DFT results

HSE06 hybrid DFT gives cubic TiRhCuSn (F-43m, #216) (remark: doubtful: it includes the strain energy of another functional's geometry) a formation energy per atom of -0.61 eV/atom. optB88-vdW predicts that orthorhombic FeNi3B2 (Fmm2, #42) (remark: not the ground state; doubtful: it includes the strain energy of another functional's geometry) has a formation energy per atom of -0.25 eV/atom. HSE06 hybrid DFT predicts that cubic V3SnN (Pm-3m, #221) (remark: doubtful: it includes the strain energy of another functional's geometry) has a formation energy per atom of -0.56 eV/atom. r2SCAN+rVV10 predicts that tetragonal WNb2Rh3 (P4/mmm, #123) has a formation energy per atom of -0.35 eV/atom. AM05 predicts that Cs2HfCl4Br2 (C2/m) (remark: doubtful: it includes the strain energy of another functional's geometry) has a formation energy per atom of -1.88 eV/atom. optB88-vdW gives rhombohedral ordered Sn0.375Si0.625 (R3m, #160) (remark: doubtful: it includes the strain energy of another functional's geometry) a formation energy per atom of 0.17 eV/atom. r2SCAN meta-GGA gives trigonal Cd5ZnSTe5 (P3m1, #156) a formation energy per atom of -0.57 eV/atom. HSE06 hybrid DFT gives Hf2AlN (R-3m) a formation energy per atom of -1.06 eV/atom. r2SCAN meta-GGA predicts that rhombohedral LaYSbTe (R3m, #160) has a formation energy per atom of -1.63 eV/atom. r2SCAN meta-GGA predicts that tetragonal AgZr2Au3 (P4/mmm, #123) has a formation energy per atom of -0.41 eV/atom. vdW-DF2 gives trigonal MgHg5S2Te4 (P3m1, #156) a formation energy per atom of -0.14 eV/atom. r2SCAN meta-GGA predicts that CsAlC2S2O4 (P-1) has a formation energy per atom of -1.46 eV/atom.